Calculated properties

Formula, Space group, Functional, Result, measured
Ca2Cu15Ag2, R-3m, r2SCAN, "electrons per atom (filled shells, Cu 3d) 9.8; band centre from the Fermi level (filled shells, Cu 3d) -3.00 eV; electrons per atom (filled shells, Ag 4d) 9.9; band centre from the Fermi level (filled shells, Ag 4d) -5.41 eV", -
LaPtSi, No. 109, r2SCAN, calculated band gap with spin-orbit coupling 0.00 eV, "band gap = 0 eV (tI12, a metal, no gap)"